crystal & symmetry & system & theory & remark & result \\
\hline
osmium & #194 & vanadium diffusion via vacancies, replacing osmium, with an osmium-site vacancy as its partner & optB86b-vdW on r2SCAN geometries & not checked against measurements & migration barrier within the (001) plane 2.99 eV; upper bound on the migration barrier for three-dimensional diffusion 3.02 eV; highest saddle-point energy for solute jumps, relative to the most stable solute–vacancy pair 1.65 eV; solute–vacancy binding energy (positive = attractive) -0.04 eV \\
theta-aluminum(III) oxide & - & platinum hopping between interstitial positions, path: the lowest for long-range travel along one line, charge +2 & r2SCAN meta-GGA & not checked against measurements & migration energy 1.11 eV \\